Relaxed structures from a DFT study of these cases:
- Fe on Ga's site with added H near the interface of Si3N4 on the polar faces of GaN
- Fe on Ga's site near the interface of Si3N4 on the polar faces of GaN

They can include metastable forms and reference structures, such as a clean host or a free molecule. Learned potentials proposed many of the starting structures, and made any amorphous part.

A periodic cell (FeGa74H21N146Si50, charge +1), relaxed in r2SCAN:
292
Lattice="11.4786 0 0 -0.4415 11.4701 0 -0.2932 -0.2245 23.9293" pbc="T T T"
H 7.231 10.3 0.027
N 10.159 1.232 0.446
N 0.032 6.628 0.547
N 9.183 4.404 0.69
N 6.992 1.966 0.811
N 3.838 2.713 0.843
N 0.761 3.566 0.84
N 6.131 4.98 0.768
N 2.167 8.855 0.833
N 10.536 9.634 0.784
N 4.302 11.091 0.785
N 1.685 0.434 0.851
N 3.056 5.776 0.877
N 8.301 7.354 0.931
N 5.264 8.079 0.901
N 7.414 10.403 1.015
Ga 8.739 2.498 1.247
Ga 10.133 7.836 1.339
Ga 9.228 10.974 1.307
Ga 6.527 0.272 1.448
Ga 0.4 1.68 1.357
Ga 5.689 3.173 1.409
Ga 10.95 4.875 1.419
Ga 4.753 6.261 1.414
Ga 1.781 7.029 1.364
Ga 0.841 10.181 1.378
Ga 3.374 0.901 1.454
Ga 2.582 4.082 1.465
Ga 7.844 5.558 1.461
Ga 3.916 9.338 1.492
Ga 6.998 8.614 1.561
N 0.354 1.74 3.344
N 8.796 2.502 3.275
N 10.966 4.832 3.345
N 10.103 7.842 3.309
N 9.217 10.937 3.295
N 6.532 0.193 3.408
N 3.472 0.945 3.411
N 5.652 3.258 3.374
N 2.569 3.999 3.412
N 7.874 5.548 3.387
N 4.815 6.315 3.389
N 1.69 7.089 3.359
N 3.906 9.362 3.417
N 0.814 10.121 3.36
N 7.002 8.611 3.472
Ga 10.527 9.644 3.948
Ga 1.68 0.448 3.979
Ga 10.09 1.234 3.987
Ga 7.011 1.995 3.955
Ga 3.9 2.732 4.028
Ga 0.802 3.509 3.995
Ga 9.21 4.264 3.98
Ga 6.1 5.027 4.019
Ga 3.024 5.803 3.977
Ga -0.055 6.601 4.013
Ga 8.351 7.332 4.014
Ga 2.119 8.861 4.017
Ga 7.456 10.427 4.003
Ga 5.225 8.081 4.056
Ga 4.343 11.155 4.055
N 7.007 1.983 5.933
N 9.214 4.268 5.938
N 3.019 5.802 5.948
N 10.524 9.643 5.914
N 1.682 0.449 5.97
N 10.093 1.213 5.967
N 3.899 2.736 5.984
N 0.806 3.509 5.957
N 6.114 5.029 5.966
N -0.072 6.586 5.974
N 8.345 7.343 5.97
N 5.22 8.094 5.995
N 2.12 8.876 5.98
N 7.46 10.411 5.97
N 4.344 11.156 6.005
Ga 6.561 0.207 6.596
Ga 3.445 0.959 6.62
Ga 0.38 1.734 6.621
Ga 8.761 2.486 6.583
Ga 5.672 3.238 6.59
Ga 2.576 4.02 6.598
Ga 10.976 4.785 6.587
Ga 7.884 5.545 6.56
Ga 4.782 6.294 6.596
Ga 1.714 7.079 6.589
Ga 10.103 7.887 6.579
Ga 6.996 8.621 6.572
Ga 3.889 9.37 6.609
Ga 0.789 10.144 6.592
Ga 9.225 10.899 6.588
N 8.767 2.473 8.541
N 5.668 3.226 8.545
N 10.988 4.803 8.542
N 7.892 5.566 8.5
N 4.789 6.282 8.545
N 1.72 7.082 8.533
N 6.984 8.622 8.518
N 6.564 0.181 8.563
N 3.43 0.943 8.58
N 0.39 1.733 8.597
N 2.577 4.011 8.559
N 10.128 7.992 8.58
N 3.865 9.356 8.552
N 0.709 10.117 8.624
N 9.288 10.836 8.604
Ga 9.208 4.292 9.132
Ga -0.037 6.6 9.147
Ga 8.313 7.357 9.126
Ga 5.217 8.074 9.142
Ga 10.106 1.227 9.21
Ga 6.994 1.972 9.195
Ga 3.894 2.74 9.22
Ga 0.836 3.521 9.249
Ga 6.129 5.011 9.159
Ga 3.019 5.788 9.202
Ga 2.124 8.835 9.239
Ga 7.439 10.372 9.203
Ga 4.318 11.133 9.184
Ga 1.688 0.452 9.3
Fe 10.54 9.663 9.273
N 8.338 7.368 11.029
N 10.064 1.24 11.138
N 9.199 4.335 11.05
N 6.141 4.977 11.108
N 3.006 5.794 11.144
N -0.054 6.622 11.055
N 5.243 8.041 11.073
N 4.275 11.088 11.114
N 6.994 1.956 11.158
N 3.894 2.747 11.171
N 0.828 3.518 11.244
N 2.151 8.821 11.18
N 10.548 9.722 11.19
N 7.421 10.388 11.157
N 1.71 0.42 11.262
Ga 6.469 0.157 11.723
Ga 8.77 2.564 11.704
Ga 10.96 4.857 11.662
Ga 7.868 5.614 11.72
Ga 4.798 6.244 11.71
Ga 10.089 7.875 11.701
Ga 6.992 8.579 11.706
Ga 5.665 3.21 11.781
Ga 1.681 7.037 11.825
Ga 3.939 9.278 11.761
Ga 3.486 0.958 11.874
Ga 0.35 1.707 11.867
Ga 2.607 4.044 11.932
Ga 9.11 11.005 11.857
Ga 0.953 10.099 12.005
H 3.702 1.093 13.444
H 0.207 1.49 13.397
N 8.952 2.954 13.549
N 6.106 0.002 13.552
N 10.795 5.208 13.585
N 8.093 5.785 13.629
N 5.02 6.099 13.601
N 10.004 7.843 13.6
N 6.984 8.285 13.588
N 1.406 7.125 13.736
N 4.061 8.681 13.741
N 2.957 4.275 13.798
N 9.036 -0.017 13.918
N 5.584 3.126 13.868
N 1.558 9.81 13.946
H -0.011 4.548 14.014
H 6.556 3.379 14.084
Si 9.154 4.577 14.086
Si 8.406 7.432 14.143
H 4.267 9.616 14.13
Si 5.499 7.607 14.198
Si -0.216 6.847 14.26
Si 4.561 4.646 14.361
H 0.453 2.656 14.454
Si 2.386 8.332 14.482
H 9.335 10.961 14.476
Si 5.622 1.33 14.597
Si 6.969 11.164 14.616
Si 8.849 1.713 14.709
N 0.553 3.404 15.143
Si 0.894 10.597 15.248
N 7.276 1.365 15.282
Si 2.179 3.904 15.268
N 1.526 0.803 15.501
N 9.206 4.325 15.749
N 10.67 10.642 15.673
N 3.371 2.736 15.846
N 8.477 7.865 15.847
N 4.666 0.458 15.904
N 10.107 1.834 15.902
N 5.699 7.645 15.905
N 6.595 10.168 15.925
N -0.387 6.793 16.006
N 4.713 4.829 16.089
Si 10.619 3.458 16.173
N 2.809 8.039 16.164
Si -0.097 0.801 16.284
Si 3.025 1.174 16.279
H 9.043 5.11 16.367
N 1.956 5.255 16.392
Si 7.044 8.584 16.444
Si 9.807 7.584 16.898
Si 4.379 7.923 16.902
N 1.29 10.02 16.885
Si 5.278 10.86 16.923
Si 4.541 3.338 16.985
H 6.437 2.067 17.078
Si 0.504 5.752 17.15
Si 3.449 5.39 17.204
Si -0.362 10.192 17.296
N 4.25 9.573 17.526
N 11.079 4.208 17.611
Si 2.513 9.165 17.602
N 5.699 2.359 17.724
H 6.812 6.04 17.839
N 2.596 1.347 17.926
N 10.305 8.912 17.939
N -0.14 0.31 18.002
N 9.399 6.429 18.084
N 4.065 6.695 18.101
N 6.857 0.115 18.174
N 3.496 3.997 18.197
N 7.091 8.761 18.154
H 2.058 0.603 18.344
N 0.607 6.746 18.584
H 8.741 2.134 18.665
Si 7.929 5.985 18.796
Si 2.674 2.725 18.938
Si 7.377 10.355 18.884
N 9.65 2.2 19.117
Si 10.066 3.881 19.053
Si 5.916 1.269 19.157
N 8.359 4.42 19.337
N 2.109 8.847 19.334
Si 10.367 0.679 19.419
Si 10.569 6.507 19.37
N 8.984 10.667 19.503
Si 10.114 9.291 19.646
Si 6.506 8.118 19.722
Si 4.28 6.271 19.827
Si 1.608 7.264 19.941
N 4.981 -0.073 19.955
N 1.302 3.022 19.967
N 3.819 2.293 20.12
N 10.933 4.973 20.075
N 5.43 4.896 20.17
N 7.502 6.854 20.249
N 2.567 5.855 20.271
N 9.902 7.765 20.317
N 4.898 7.918 20.273
N 6.644 9.747 20.32
N 6.406 2.467 20.375
Si 7.119 4.033 20.439
N 2.146 0.315 20.51
Si 1.129 4.649 20.614
N -0.025 9.884 20.599
Si 1.721 10.059 20.585
Si 3.779 0.734 20.799
Si 4.899 3.362 20.759
Si 4.784 9.729 20.807
N 10.991 0.933 21.136
Si 1.133 1.593 21.056
H -0.386 10.695 21.117
Si 8.698 7.368 21.472
H 0.166 8.229 21.523
N 0.707 7.364 21.563
N 3.14 9.871 21.68
Si 7.264 10.088 21.92
N 8.366 0.28 22.145
N 7.365 4.299 22.179
N 0.778 4.825 22.325
N 8.211 8.741 22.327
N 4.518 3.633 22.418
N 9.549 6.023 22.367
N 5.534 10.141 22.41
H 7.559 0.826 22.469
N 4.08 0.934 22.477
Si 9.804 1.257 22.495
N 1.676 2.295 22.542
N 10.121 3.031 22.524
H 5.495 6.12 22.571
Si -0.16 6.234 22.647
Si 8.97 4.394 22.839
Si 5.787 4.721 22.945
Si 3.429 2.401 23.048
Si 0.382 3.349 23.044
Si 4.053 10.822 22.96
H 1.933 8.627 23.74
H 10.169 9.392 23.692
H 7.95 7.282 23.849
H 5.011 7.909 23.81

A periodic cell (FeGa74H21N146Si50, charge +2, net moment 1 μB), relaxed in r2SCAN:
292
Lattice="11.4786 0 0 -0.4415 11.4701 0 -0.2932 -0.2245 23.9293" pbc="T T T"
H 7.218 10.301 0.021
N 10.159 1.234 0.442
N 0.03 6.63 0.543
N 9.181 4.404 0.687
N 6.988 1.967 0.801
N 3.837 2.715 0.841
N 0.758 3.568 0.838
N 6.127 4.982 0.765
N 2.167 8.858 0.82
N 10.533 9.636 0.772
N 4.299 11.094 0.783
N 1.682 0.443 0.896
N 3.051 5.775 0.906
N 8.295 7.354 0.923
N 5.258 8.08 0.891
N 7.409 10.404 1.007
Ga 8.733 2.5 1.247
Ga 10.124 7.837 1.333
Ga 9.222 10.974 1.301
Ga 6.528 0.275 1.448
Ga 0.377 1.697 1.366
Ga 5.691 3.175 1.41
Ga 10.944 4.877 1.417
Ga 4.765 6.265 1.413
Ga 1.768 7.04 1.365
Ga 0.833 10.166 1.372
Ga 3.393 0.908 1.463
Ga 2.573 4.068 1.471
Ga 7.843 5.559 1.457
Ga 3.915 9.34 1.49
Ga 6.994 8.616 1.554
N 0.351 1.737 3.343
N 8.793 2.5 3.271
N 10.963 4.827 3.339
N 1.69 7.089 3.349
N 10.1 7.841 3.3
N 0.813 10.122 3.347
N 9.213 10.936 3.287
N 6.528 0.194 3.404
N 3.468 0.945 3.412
N 5.648 3.257 3.372
N 2.566 3.999 3.411
N 7.87 5.544 3.38
N 4.81 6.314 3.383
N 3.903 9.363 3.412
N 6.995 8.61 3.462
Ga 10.521 9.644 3.941
Ga 1.676 0.446 3.986
Ga 10.083 1.23 3.987
Ga 7.009 1.993 3.957
Ga 3.899 2.732 4.032
Ga 0.797 3.508 3.998
Ga 9.206 4.262 3.978
Ga 6.098 5.025 4.018
Ga 3.021 5.803 3.98
Ga -0.057 6.597 4.002
Ga 8.343 7.33 4.002
Ga 2.118 8.862 4.015
Ga 7.451 10.425 3.998
Ga 5.222 8.081 4.053
Ga 4.343 11.153 4.057
N 7.004 1.981 5.933
N 9.211 4.265 5.934
N 3.017 5.799 5.947
N 10.522 9.639 5.904
N 1.678 0.441 5.973
N 10.091 1.209 5.961
N 3.895 2.732 5.985
N 0.805 3.502 5.956
N 6.109 5.026 5.963
N -0.067 6.575 5.954
N 8.334 7.338 5.951
N 5.216 8.092 5.991
N 2.117 8.874 5.975
N 7.455 10.408 5.96
N 4.34 11.154 6.004
Ga 10.097 7.87 6.544
Ga 6.559 0.203 6.595
Ga 3.441 0.955 6.622
Ga 0.375 1.727 6.622
Ga 8.76 2.482 6.581
Ga 5.67 3.236 6.59
Ga 2.573 4.017 6.598
Ga 10.974 4.783 6.58
Ga 7.88 5.544 6.553
Ga 4.78 6.293 6.596
Ga 1.711 7.077 6.585
Ga 6.994 8.62 6.565
Ga 3.885 9.368 6.609
Ga 0.782 10.135 6.595
Ga 9.22 10.893 6.586
N 8.769 2.468 8.539
N 5.666 3.226 8.546
N 10.987 4.804 8.537
N 7.89 5.566 8.495
N 4.785 6.282 8.546
N 1.718 7.081 8.531
N 10.12 7.98 8.506
N 6.983 8.623 8.514
N 6.562 0.181 8.563
N 3.426 0.941 8.583
N 0.385 1.726 8.6
N 2.574 4.01 8.56
N 3.864 9.356 8.553
N 0.716 10.109 8.629
N 9.271 10.826 8.582
Ga 9.207 4.29 9.126
Ga -0.04 6.602 9.135
Ga 8.312 7.358 9.115
Ga 5.218 8.075 9.141
Ga 10.102 1.213 9.213
Ga 6.995 1.971 9.192
Ga 3.893 2.739 9.218
Ga 0.832 3.519 9.246
Ga 6.128 5.012 9.157
Ga 3.017 5.786 9.201
Ga 2.128 8.83 9.246
Ga 7.436 10.373 9.207
Ga 4.318 11.133 9.184
Ga 1.685 0.451 9.312
Fe 10.535 9.626 9.303
N 9.202 4.345 11.046
N -0.056 6.645 11.046
N 8.357 7.388 11.021
N 10.066 1.25 11.14
N 6.149 4.988 11.108
N 5.249 8.047 11.074
N 4.284 11.093 11.116
N 6.998 1.962 11.157
N 3.901 2.755 11.175
N 0.83 3.532 11.243
N 3.008 5.8 11.15
N 2.151 8.834 11.189
N 7.441 10.396 11.162
N 1.72 0.433 11.275
N 10.581 9.789 11.286
Ga 6.482 0.159 11.719
Ga 8.774 2.573 11.7
Ga 10.96 4.874 11.654
Ga 7.88 5.629 11.712
Ga 4.804 6.252 11.706
Ga 10.102 7.91 11.713
Ga 7.001 8.589 11.704
Ga 5.675 3.219 11.773
Ga 1.681 7.051 11.821
Ga 3.942 9.284 11.76
Ga 3.498 0.962 11.873
Ga 0.352 1.718 11.867
Ga 2.611 4.047 11.916
Ga 9.129 11.021 11.893
Ga 0.953 10.115 12.039
H 3.734 1.107 13.447
H 0.21 1.525 13.401
N 6.12 -0.002 13.549
N 8.949 2.959 13.549
N 10.793 5.213 13.58
N 8.089 5.789 13.626
N 5.013 6.102 13.604
N 10.006 7.839 13.609
N 6.986 8.287 13.587
N 1.414 7.117 13.741
N 4.065 8.682 13.744
N 2.975 4.261 13.814
N 9.045 -0.008 13.93
N 5.592 3.13 13.877
H -0.016 4.549 14.002
N 1.57 9.807 13.962
H 6.569 3.378 14.083
Si 9.152 4.581 14.083
Si 8.407 7.433 14.145
H 4.27 9.617 14.13
Si 5.502 7.615 14.199
Si -0.215 6.846 14.263
Si 4.592 4.646 14.373
H 0.455 2.675 14.452
Si 2.394 8.331 14.489
H 9.345 10.969 14.485
Si 5.637 1.327 14.584
Si 6.979 11.166 14.619
Si 8.852 1.718 14.71
N 0.55 3.421 15.147
N 7.279 1.368 15.284
Si 2.161 3.932 15.29
Si 0.899 10.598 15.255
N 1.531 0.808 15.497
N 9.204 4.335 15.748
N 10.676 10.649 15.676
N 8.478 7.867 15.849
N 4.668 0.479 15.896
N 10.11 1.843 15.905
N 3.349 2.767 15.868
N 5.702 7.648 15.907
N 6.596 10.172 15.926
N -0.384 6.797 16.009
N 4.729 4.835 16.097
Si 10.614 3.469 16.178
N 2.813 8.04 16.171
Si -0.095 0.807 16.284
Si 3.03 1.177 16.267
H 9.038 5.122 16.363
N 1.961 5.275 16.402
Si 7.047 8.587 16.446
Si 9.809 7.589 16.9
Si 4.385 7.933 16.905
N 1.294 10.028 16.892
Si 5.282 10.87 16.921
Si 4.561 3.351 16.996
H 6.444 2.068 17.076
Si 3.457 5.404 17.21
Si 0.5 5.763 17.157
Si -0.359 10.198 17.3
N 4.252 9.586 17.522
N 11.082 4.215 17.615
Si 2.516 9.171 17.606
N 5.706 2.36 17.724
H 6.816 6.041 17.839
N 2.603 1.354 17.917
N 10.307 8.917 17.941
N -0.132 0.319 18.004
N 9.403 6.435 18.088
N 4.076 6.703 18.106
N 6.859 0.12 18.174
N 3.5 4 18.194
N 7.092 8.765 18.156
H 2.021 0.624 18.303
N 0.609 6.753 18.59
H 8.745 2.141 18.664
Si 7.933 5.989 18.796
Si 2.677 2.725 18.94
Si 7.378 10.359 18.884
N 9.653 2.206 19.117
Si 10.069 3.886 19.056
Si 5.92 1.269 19.162
N 8.364 4.425 19.34
N 2.116 8.85 19.336
Si 10.368 0.684 19.418
Si 10.571 6.513 19.376
N 8.986 10.672 19.502
Si 10.115 9.297 19.646
Si 6.51 8.124 19.724
Si 4.286 6.28 19.833
Si 1.612 7.269 19.942
N 4.985 -0.071 19.956
N 1.308 3.025 19.971
N 3.826 2.295 20.114
N 10.941 4.978 20.079
N 5.431 4.899 20.166
N 2.572 5.858 20.27
N 7.505 6.858 20.251
N 9.902 7.771 20.322
N 4.902 7.924 20.278
N 6.648 9.753 20.322
N 6.408 2.471 20.374
Si 7.124 4.035 20.439
N 2.147 0.319 20.5
Si 1.137 4.654 20.615
N -0.022 9.886 20.6
Si 1.723 10.063 20.582
Si 3.781 0.735 20.796
Si 4.902 3.365 20.759
Si 4.787 9.733 20.808
N 10.992 0.933 21.136
Si 1.132 1.591 21.054
H -0.384 10.697 21.119
Si 8.698 7.371 21.476
H 0.171 8.232 21.524
N 0.708 7.365 21.562
N 3.14 9.876 21.679
Si 7.267 10.094 21.922
N 8.365 0.286 22.146
N 7.363 4.303 22.178
N 0.786 4.826 22.328
N 8.212 8.745 22.329
N 4.513 3.638 22.416
N 9.551 6.023 22.364
N 5.535 10.144 22.411
H 7.561 0.829 22.484
N 4.077 0.937 22.475
Si 9.803 1.26 22.492
N 1.67 2.285 22.549
N 10.122 3.034 22.52
H 5.491 6.122 22.567
Si -0.16 6.234 22.646
Si 8.969 4.396 22.838
Si 5.787 4.724 22.942
Si 3.431 2.403 23.047
Si 0.377 3.348 23.042
Si 4.055 10.825 22.959
H 1.936 8.626 23.727
H 10.16 9.391 23.68
H 7.942 7.283 23.841
H 5.006 7.912 23.8

A periodic cell (FeGa74H21N146Si50, charge +3), relaxed in r2SCAN:
292
Lattice="11.4786 0 0 -0.4415 11.4701 0 -0.2932 -0.2245 23.9293" pbc="T T T"
H 7.229 10.293 0.025
N 10.16 1.235 0.443
N 0.031 6.633 0.543
N 9.183 4.406 0.688
N 6.991 1.967 0.799
N 3.84 2.718 0.84
N 0.759 3.57 0.84
N 6.129 4.983 0.765
N 2.168 8.861 0.825
N 10.536 9.639 0.778
N 4.3 11.095 0.784
N 1.684 0.447 0.894
N 3.05 5.779 0.916
N 8.298 7.356 0.928
N 5.263 8.083 0.894
N 7.413 10.403 1.011
Ga 8.735 2.502 1.256
Ga 10.125 7.842 1.343
Ga 9.225 10.975 1.311
Ga 0.379 1.698 1.371
Ga 5.694 3.176 1.415
Ga 10.945 4.879 1.425
Ga 4.771 6.27 1.418
Ga 1.764 7.047 1.376
Ga 0.835 10.171 1.38
Ga 6.532 0.274 1.453
Ga 3.395 0.91 1.468
Ga 2.574 4.065 1.476
Ga 7.846 5.562 1.465
Ga 3.918 9.342 1.496
Ga 6.998 8.617 1.567
N 0.353 1.743 3.344
N 8.795 2.504 3.272
N 10.966 4.835 3.344
N 10.103 7.846 3.306
N 9.216 10.941 3.292
N 6.532 0.197 3.406
N 3.471 0.949 3.412
N 5.653 3.26 3.372
N 2.568 4.004 3.412
N 7.873 5.55 3.385
N 4.81 6.317 3.383
N 1.69 7.092 3.355
N 3.906 9.366 3.414
N 0.815 10.128 3.352
N 7 8.613 3.472
Ga 10.524 9.648 3.949
Ga 1.679 0.452 3.99
Ga 10.085 1.235 3.992
Ga 7.011 1.997 3.963
Ga 3.903 2.736 4.034
Ga 0.799 3.514 4.003
Ga 9.207 4.267 3.984
Ga 6.101 5.029 4.022
Ga 3.023 5.808 3.989
Ga -0.059 6.604 4.016
Ga 8.35 7.335 4.017
Ga 2.122 8.867 4.02
Ga 7.455 10.429 4.006
Ga 5.225 8.085 4.058
Ga 4.346 11.157 4.06
N 7.007 1.986 5.935
N 9.214 4.27 5.937
N 3.019 5.805 5.95
N 10.526 9.646 5.911
N 1.683 0.452 5.971
N 10.094 1.217 5.965
N 3.898 2.74 5.984
N 0.807 3.512 5.957
N 6.113 5.032 5.964
N -0.071 6.589 5.973
N 8.346 7.346 5.969
N 5.219 8.095 5.993
N 2.12 8.879 5.977
N 7.46 10.414 5.969
N 4.344 11.159 6.004
Ga 6.562 0.209 6.598
Ga 3.445 0.961 6.622
Ga 0.38 1.736 6.623
Ga 8.761 2.489 6.585
Ga 5.673 3.241 6.593
Ga 2.576 4.022 6.602
Ga 10.975 4.789 6.588
Ga 7.884 5.548 6.56
Ga 4.782 6.297 6.6
Ga 1.713 7.083 6.592
Ga 10.103 7.891 6.578
Ga 6.996 8.623 6.571
Ga 3.889 9.372 6.609
Ga 0.789 10.147 6.594
Ga 9.226 10.902 6.586
N 8.769 2.475 8.541
N 5.668 3.229 8.547
N 10.988 4.806 8.543
N 7.892 5.569 8.5
N 4.788 6.284 8.548
N 1.72 7.083 8.535
N 6.985 8.623 8.517
N 6.565 0.183 8.563
N 3.431 0.946 8.581
N 0.392 1.735 8.598
N 2.577 4.014 8.562
N 10.13 7.997 8.58
N 3.866 9.358 8.552
N 0.709 10.12 8.625
N 9.292 10.838 8.603
Ga 9.208 4.294 9.13
Ga -0.036 6.602 9.146
Ga 8.313 7.36 9.124
Ga 5.218 8.077 9.139
Ga 10.109 1.231 9.209
Ga 6.997 1.973 9.191
Ga 3.895 2.742 9.217
Ga 0.835 3.524 9.247
Ga 6.13 5.014 9.156
Ga 3.02 5.79 9.2
Ga 2.126 8.836 9.236
Ga 7.439 10.373 9.197
Ga 4.32 11.135 9.18
Ga 1.69 0.457 9.301
Fe 10.54 9.666 9.268
N 8.339 7.37 11.029
N 10.068 1.244 11.139
N 9.2 4.337 11.051
N 6.143 4.98 11.11
N -0.053 6.625 11.056
N 5.245 8.042 11.074
N 4.276 11.089 11.113
N 6.996 1.956 11.158
N 3.897 2.748 11.176
N 0.83 3.523 11.247
N 3.009 5.793 11.151
N 2.152 8.821 11.18
N 10.55 9.724 11.184
N 7.424 10.388 11.152
N 1.713 0.425 11.269
Ga 6.473 0.155 11.711
Ga 8.772 2.566 11.701
Ga 10.959 4.86 11.656
Ga 7.872 5.616 11.713
Ga 4.802 6.247 11.702
Ga 10.088 7.879 11.695
Ga 6.995 8.582 11.701
Ga 5.671 3.212 11.767
Ga 1.68 7.04 11.816
Ga 3.94 9.28 11.75
Ga 9.112 11.007 11.845
Ga 3.492 0.956 11.871
Ga 0.351 1.712 11.868
Ga 2.61 4.042 11.914
Ga 0.95 10.101 11.989
H 3.741 1.106 13.448
H 0.21 1.515 13.403
N 6.113 -0.01 13.544
N 8.946 2.957 13.55
N 10.789 5.212 13.584
N 8.086 5.79 13.629
N 5.017 6.099 13.604
N 10.005 7.843 13.599
N 6.983 8.292 13.59
N 1.413 7.109 13.74
N 4.06 8.679 13.742
N 2.975 4.267 13.815
N 9.041 -0.016 13.914
N 5.59 3.126 13.877
N 1.551 9.799 13.944
H -0.019 4.549 14.005
H 6.568 3.372 14.081
Si 9.148 4.579 14.084
Si 8.405 7.436 14.14
H 4.266 9.618 14.122
Si 5.5 7.616 14.196
Si -0.22 6.844 14.256
Si 4.594 4.643 14.369
H 0.453 2.674 14.453
Si 2.389 8.331 14.473
H 9.34 10.96 14.467
Si 5.634 1.324 14.571
Si 6.977 11.157 14.606
Si 8.85 1.71 14.702
N 0.549 3.417 15.151
Si 0.888 10.592 15.241
N 7.276 1.359 15.276
Si 2.16 3.931 15.285
N 1.527 0.801 15.492
N 10.668 10.646 15.672
N 9.201 4.335 15.752
N 8.479 7.866 15.848
N 4.666 0.48 15.895
N 10.104 1.839 15.904
N 3.343 2.764 15.868
N 5.701 7.645 15.906
N 6.594 10.17 15.923
N -0.384 6.798 16.008
N 4.73 4.832 16.097
Si 10.608 3.464 16.177
N 2.814 8.039 16.166
Si -0.1 0.805 16.277
Si 3.023 1.173 16.261
H 9.035 5.124 16.362
N 1.962 5.273 16.408
Si 7.046 8.586 16.441
Si 9.808 7.589 16.896
Si 4.386 7.927 16.902
N 1.287 10.02 16.881
Si 5.284 10.873 16.909
Si 4.556 3.346 16.987
H 6.447 2.069 17.078
Si 3.461 5.402 17.209
Si 0.495 5.761 17.152
Si -0.364 10.197 17.292
N 4.243 9.587 17.51
N 11.079 4.215 17.615
Si 2.507 9.169 17.6
N 5.696 2.346 17.718
H 6.816 6.039 17.839
N 2.597 1.349 17.914
N 10.305 8.916 17.941
N -0.133 0.315 18.001
N 9.406 6.44 18.094
N 4.074 6.703 18.106
N 6.851 0.116 18.172
N 3.502 3.998 18.195
N 7.09 8.765 18.153
H 2.001 0.625 18.294
N 0.608 6.75 18.59
H 8.749 2.139 18.656
Si 7.935 5.985 18.793
Si 2.676 2.718 18.937
Si 7.376 10.36 18.881
N 9.653 2.205 19.118
Si 10.07 3.882 19.054
Si 5.908 1.262 19.159
N 8.37 4.426 19.343
N 2.113 8.849 19.331
Si 10.37 0.685 19.418
Si 10.575 6.513 19.378
N 8.983 10.675 19.5
Si 10.111 9.305 19.638
Si 6.512 8.13 19.718
Si 4.287 6.281 19.83
Si 1.614 7.268 19.936
N 4.984 -0.081 19.957
N 1.317 3.024 19.976
N 3.839 2.285 20.098
N 10.95 4.977 20.077
N 5.436 4.9 20.158
N 7.514 6.866 20.249
N 2.575 5.86 20.272
N 9.895 7.775 20.324
N 4.905 7.922 20.275
N 6.649 9.754 20.322
N 6.408 2.473 20.359
Si 7.131 4.032 20.441
N 2.146 0.317 20.498
Si 1.148 4.652 20.621
N -0.026 9.881 20.601
Si 1.722 10.062 20.581
Si 3.78 0.731 20.795
Si 4.901 3.367 20.753
Si 4.788 9.728 20.812
N 10.991 0.929 21.136
Si 1.13 1.588 21.058
H -0.392 10.686 21.13
N 0.688 7.361 21.545
Si 8.695 7.369 21.49
H 0.17 8.24 21.524
N 3.137 9.872 21.678
Si 7.264 10.099 21.923
N 8.363 0.288 22.149
N 7.364 4.298 22.175
N 0.787 4.827 22.329
N 8.206 8.745 22.331
N 4.514 3.635 22.409
N 9.552 6.02 22.361
N 5.532 10.144 22.409
H 7.566 0.822 22.519
N 4.079 0.936 22.471
Si 9.803 1.258 22.501
N 1.672 2.285 22.549
N 10.125 3.034 22.517
H 5.492 6.117 22.559
Si -0.163 6.232 22.655
Si 8.969 4.391 22.843
Si 5.788 4.722 22.946
Si 3.432 2.401 23.05
Si 0.378 3.348 23.047
Si 4.054 10.825 22.964
H 1.938 8.63 23.733
H 10.167 9.396 23.686
H 7.941 7.286 23.848
H 5.015 7.916 23.804
